Computed values

| Compound | Case | Method | Remark | Result |
|---|---|---|---|---|
| a 6-atom Mg cluster on bare monoclinic HfO2(-111) | lowest form found, unreacted with the surface | rev-vdW-DF2 | the same calculation in r2SCAN+rVV10 missed its lab check; a larger cell may hold a lower, longer shape; a cluster changed between flat and heaped in this method | formation energy per atom relative to the bulk metal 0.44 eV; cohesive energy per atom of the adsorbed cluster, including its bonding to the surface, vs. free atoms (positive = bound) 0.93 eV; dissociation energy into adsorbed 4-atom and 2-atom clusters 0.41 eV; dissociation energy into adsorbed 3-atom and 3-atom clusters 0.07 eV |
| Co_4 on low-temperature (α) cristobalite SiO₂(101), 4.9 Cl·nm⁻² | lowest-energy isomer identified, without surface reaction | r2SCAN+rVV10 | this method missed its lab check; may include a change of the surface itself; a lower flat form between the capping groups may have been missed; a much lower form may have been missed; rests on an intact structure that is metastable against reacting with the surface; the flat form may be barely stable, or a saddle; the reference is hcp Co, though this method puts fcc lower | formation energy per atom relative to the bulk metal 2.82 eV |